gas-phase dissociation AlCl(SMe)⁺ → AlCl⁺ + SMe
functional: ωB97M-V//ωB97X-D3(BJ)
remark: not checked against measurements
dissociation energy at 0 K: 3.75 eV

the reaction MoF6* + B* → MoF5* + BF* on Mo(110)
functional: rev-vdW-DF2
remark: this method puts whole depositions too far uphill; an adsorbed state has a lower form, perhaps behind a barrier
reaction energy (each species adsorbed separately): -2.25 eV

Br-Si(100)(2×1) with one Si-Br bond on each dimer atom, one impact of a neutral 35 eV Ar atom, incident along the normal, aimed at a point 0.1 Å from the highest Si atom, on a line that passes 0.77 Å from Br 2.1 Å above the top and 0.10 Å from Si at the top, slab at 0 K, at the moment of the greatest force on the projectile
functional: r2SCAN
remark: not checked against measurements; one trajectory, not a mean
potential energy (relative to the slab at rest and the projectile far away): 19.35 eV

gas-phase dissociation MgCpH⁺ → MgCp⁺ + H
functional: ωB97M-V//ωB97X-D3(BJ)
remark: not checked against measurements
dissociation energy at 0 K: 1.08 eV

As in place of one Ni atom in the top plane of the ferromagnetic Ni(111) surface
functional: rev-vdW-DF2
remark: this method missed its lab check on pure metals
substitution energy (As taken from gaseous AsH3 minus 3/2 H2, Ni returned to ferromagnetic solid Ni): -2.46 eV
segregation energy (from the like site 4.0 Å deep, negative if this site is favored): -1.19 eV

wurtzite Al0.75Sc0.25N with Ca on 2.08% of the cation sites and Zr on 2.08% of the cation sites, stress-free, one quasi-random Al34Sc12ZrCaN48 cell
functional: HSE06
remark: not checked against measurements
lattice constant a: 3.245 Å
lattice constant c: 5.019 Å

an adlayer of atomic N on Si-terminated MnP-type RhSi(011) (axes b < a < c), 1.58 nm² cell
functional: r2SCAN+rVV10//rev-vdW-DF2
remark: not checked against measurements; the surface itself rearranges; at best metastable in rev-vdW-DF2; lies above a mixture of thinner and denser layers in rev-vdW-DF2; may be too high, as it was run without spin
mean formation energy per adsorbate (7.6 per nm², against N2(g)): 0.46 eV

α-cristobalite SiO2(101) surface with a single-silanol density of 4.9 nm⁻², reaction O-WCl4* + H2O → O-WCl3(OH)* + HCl (co-reactant's ligand exchange; following O-H* + WCl5 → O-WCl4* + HCl; the grafted W is bonded to one O and one OH of the surface), A = 1.63 nm² per surface cell
functional: transition-state theory on r2SCAN+rVV10
remark: this method missed its lab check on barriers; the products lie above the transition state; the saddle may be that of another motion
log10 of the rate of crossing the barrier in s⁻¹ (from the gas at 1 Torr, per free site, 400 °C): 4.5
log10 of the rate constant of crossing the barrier in s⁻¹ (from the adsorbed state, 100 °C): -0.4
log10 of the rate constant of crossing the barrier in s⁻¹ (from the adsorbed state, 200 °C): 2.5
log10 of the rate constant of crossing the barrier in s⁻¹ (from the adsorbed state, 300 °C): 4.3
log10 of the rate constant of crossing the barrier in s⁻¹ (from the adsorbed state, 400 °C): 5.7

amorphous Ga2O3, O atom (neighbours Ga at 1.82 Å (which has 4 O), Ga at 1.84 Å (5 O), Ga at 1.85 Å (4 O)), non-defective cell, melt-quench realization 1, spectrum broadened by 1 eV, photon energies calibrated using the experimental ZnO peak
functional: r2SCAN with a full core hole
remark: not checked against measurements; a learned potential made the glass
peak cross-section of the O K-edge absorption (1st of 2 peaks): 1.32 Mb
peak cross-section of the O K-edge absorption (2nd of 2 peaks): 0.36 Mb

reaction 3 IrCp(CO)2(g) + 10 SiH2I2(g) → Ir3Si5(s) + 3 CpH(g) + 5 SiI4(g) + 6 CO(g) + 17/2 H2(g)
functional: rev-vdW-DF2
remark: this method missed its lab check, putting depositions too far uphill
electronic reaction energy: -2.27 eV
reaction free energy with each gas at 1 bar (200 °C): -7.32 eV
reaction free energy with each gas at 1 bar (300 °C): -8.29 eV
reaction free energy with each gas at 1 bar (400 °C): -9.25 eV

cubic zirconium nitride (ZrN) in Fm-3m, unsupported (100) film with a thickness of 0.69 nm, made, 3 ML thick
functional: r2SCAN
remark: not checked against measurements
excess energy over the bulk crystal (0 K): 0.338 eV/atom
excess energy per nominal surface area (0 K): 1.55 J/m²

single gas-phase pair of neutral K and Hf atoms, energies in the center-of-mass system, collision at zero impact parameter, lowest state found
functional: scalar-relativistic MP2
remark: not checked against measurements; lacks spin-orbit coupling, which matters here
distance of closest approach (at 1 eV): 2.591 Å
distance of closest approach (at 3 eV): 2.102 Å
distance of closest approach (at 10 eV): 1.703 Å
distance of closest approach (at 30 eV): 1.399 Å
distance of closest approach (at 100 eV): 1.082 Å

monoclinic hafnium oxide in P21/c, Au incorporated on the Hf sublattice (AuHf), M_tot = 1 μ_B at q = -4, M_tot = 0 μ_B at q = -5
functional: r2SCAN + one-dimensional multiphonon theory with HSE06 coupling
remark: it has rearranged away from the named sites; one charge is never the lowest (negative U); an unsure charge correction; other routes probably dominate; the repulsion is overstated; such values missed their lab check badly, and real capture can be far faster
direct multiphonon capture cross-section at 300 K (electron capture at charge -4): 9.6e-23 cm²

a-Al2O3/a-SiO2 stack, Al atom (bonded to 4 O at 1.77 to 1.98 Å and 1 Si at 2.58 Å; 1.5 Å from the defect's centre; 0.2 Å into the amorphous Al2O3 from the interface) at an O vacancy (charge 0; 0.5 Å into the amorphous SiO2 from the interface) in a stack
functional: r2SCAN ΔSCF on HSE06 geometries
remark: atoms' shifts narrowly missed their lab check; one small model of the interface; the frozen core made Al's shifts 12% off in test molecules
core-level Al 2p binding-energy shift (relative to the same atom without the defect): 0.01 eV

pristine surface of amorphous InGaZnO4, O atom (bonded to Ru, and to Zn of the surface) of intact adsorbed RuO4, 0.86 nm⁻² coverage
functional: PBEsol ΔSCF on r2SCAN+rVV10 geometries
remark: its lab check passed, but had no case like this; one small patch, and a learned potential made the glass; less sure, as electrons probably drifted into a level that the hole pulls down
core-level O 1s binding energy (from the vacuum level of the adsorbate-free surface, calibrated to one measured line): 536.83 eV
core-level O 1s binding-energy shift (relative to the substrate's own line): 0.74 eV

dissociation of adsorbed MoOCl2 into MoOCl* and Cl* on Si-terminated t-MoSi2(112) (tetragonal)
functional: r2SCAN+rVV10//rev-vdW-DF2
remark: this method puts whole depositions too far uphill
reaction energy (each species adsorbed separately): -0.74 eV

4H-silicon carbide in P63mc, interstitial B (B_{i}), M_tot = 1 μ_B at q = +2, M_tot = 0 μ_B at q = +1
functional: HSE06
remark: such barriers missed their lab check, and real ones can be far lower
classical capture barrier from the configuration-coordinate curves (hole capture at charge +1): 0.34 eV
Marcus capture barrier (hole capture at charge +1): 0.43 eV

Rh(CO)4 adsorbed on Rh(111) with a precoverage of 4.0 CO nm⁻², in-plane cell area 1.01 nm²
functional: rev-vdW-DF2
remark: a ligand is bound by another atom than usual
shortest bond from adsorbate Rh to surface Rh: 2.72 Å
shortest bond from adsorbate C to surface Rh: 1.98 Å
Rh-O bond length within the adsorbate: 2.32 Å
longest C-O bond length within the adsorbate: 1.22 Å
longest Rh-C bond length within the adsorbate: 2.05 Å

gas-phase ligand exchange Ru(acac)2(CO)2 + Si2H6 → RuH(acac)(CO)2 + CH3C(O)CHC(CH3)OSiH2SiH3, acac: acetylacetonate
functional: ωB97X-D3(BJ)
Ru-H distance (new bond in the first product): 1.54 Å
Ru-H Mayer bond order (new bond in the first product): 0.95
Hirshfeld charge on the Ru in the first product: 0.36 e
Si-O distance (new bond in the second product): 1.70 Å
Si-O Mayer bond order (new bond in the second product): 1.09
Hirshfeld charge on the Si at the reaction site in the second product: 0.28 e

bare (110) face of RuAl, surface Ru atom (bonded to 6 Al and 4 Ru, and to O of the adsorbate; level with the adsorbate-free surface's top heavy atom) beside intact adsorbed acetic acid, 1.00 nm⁻² coverage
functional: PBEsol ΔSCF on r2SCAN+rVV10 geometries
remark: its lab check passed, but had no case like this
core-level Ru 3d5/2 binding-energy shift (relative to the substrate's own line): -0.01 eV

pristine Ru(0001), reaction RuCp2 → C10H9Ru* + H* (by C-H scission; RuCp2 = bis(cyclopentadienyl)ruthenium) at a full inhibitor layer of trimethoxy(propyl)silane (bound by Si(nPr)(OMe)3 → SiC6H15O3* + ½ H2; 1.9 per nm²), less one molecule per cell,, A = 1.57 nm² per cell
functional: r2SCAN+rVV10
remark: not checked against measurements; the top may be a constrained point on the way into the layer
transition-state energy (relative to the separated reactants): -0.55 eV
shift of the transition-state energy by the inhibitor (inhibited less uninhibited surface, each at its best site): 1.53 eV

(Zn, Zr) co-doped layered hexagonal AlN with 16.7% Zn and 16.7% Zr on the cation sites, layers held flat, no applied stress, one SQS realization with cell contents Al32Zn8Zr8N48
functional: HSE06 on r2SCAN+rVV10 geometries
remark: not checked against measurements
energy relative to the wurtzite phase: 162.2 meV per formula unit

a-In–Ga–Zn–O with cation ratio In:Ga:Zn = 5:1:3, O atom (bonded to 2 In and 1 Zn; to 2 In and 2 Zn without the defect; 3.71 Å from the defect) at interstitial H (charge -1; as a hydroxyl; nearest metals In at 2.5 Å, In at 2.6 Å, In at 2.6 Å, In at 2.7 Å and Zn at 3.4 Å)
functional: HSE06 on r2SCAN geometries
remark: such values missed their lab check; a learned potential made the glass; it may ionize in a larger cell; metals trap two of the electrons, and in HSE06 such forms are almost never as stable as charge +1; includes a lasting rearrangement of the glass
quadrupole coupling C_Q of ¹⁷O: 3.87 MHz

adsorbate-free TiN(100) paired with non-crystalline SiO2 bearing 4.1 OH per square nanometre, initial uptake of tricarbonyl(trimethylenemethane)ruthenium after the inhibitor 1-hexyne (100 Pa; a full layer wherever it stays), partial pressure of the precursor: 10 Pa
functional: transition-state theory on r2SCAN+rVV10 (no better than guessing on published processes)
remark: this method missed its lab check on sticking probabilities; first steps on ideal surfaces, not a film's selectivity; one patch of a glass that a learned potential made; the reference surface relaxed to a lower form; the slab has a lower form; this approach missed its lab check on selectivity; uptake on TiN(100) is rough
log10 of the uptake rate on TiN(100) over that on SiO2 (150 °C): -24.7